methylated amorphous SiO2 with 2.8 Si-CH3/nm² and 1.4 OH/nm² (model of SiOCH), TaCl5 adsorbed, at a gas pressure of 10 Pa, in a 1.45 nm² simulation cell by transition-state theory on optB88-vdW//r2SCAN+rVV10 (remark: not checked against measurements; one patch of a glass that a learned potential made; the slab may have a lower form) → log10(θ) at adsorption-desorption equilibrium for the intact molecule, 250 °C, reactions ignored -4.8
amorphous InGaZnO4 (cooled at 3 K/ps), In atom (neighbours O at 2.10, 2.16, 2.19, 2.25, 2.25 and 2.43 Å; nearest metal In at 3.10 Å; 2.49 Å from the defect) at interstitial H (charge 0; as H on metal; nearest metals Zn at 1.8 Å, Zn at 1.9 Å, In at 2.5 Å, Ga at 2.8 Å and Zn at 3.4 Å) by r2SCAN meta-GGA (remark: a learned potential made the glass; the structure isn't a minimum in HSE06; this method's Ga and In couplings were 30 to 70% too small in two measured radicals; the isotropic part lacks core polarization; this form is never the stable one in HSE06) → ¹¹⁵In Fermi contact hyperfine coupling -78.1 MHz, principal hyperfine parameter A_ii of ¹¹⁵In (smallest in magnitude) -76.8 MHz, intermediate-magnitude principal value of the ¹¹⁵In hyperfine tensor -77.2 MHz, ¹¹⁵In hyperfine coupling tensor principal component (largest in magnitude) -80.2 MHz